[r²SCAN+rVV10] monoclinic RbKI2Br4 (P2/m, monoclinic): formation enthalpy = -1.03 eV atom⁻¹
[HSE06] cubic tin(II) tungstate (SnWO4) (P213, cubic): computed bandgap energy = 4.72 eV [expt.: band gap = 2.6 eV (β, cubic)]
[r²SCAN] orthorhombic Cr2MnB12 (Pnnm, orthorhombic): net magnetization = 0.00 μB per atom
[PBE] MgIrGa2 (P42/mnm): crystallographic density Dx = 7.94 g/cm3, formation energy with respect to competing phases = -47 meV per atom, atomization energy per atom = 3.96 eV atom⁻¹, DOS at EF = 0.27 per eV per atom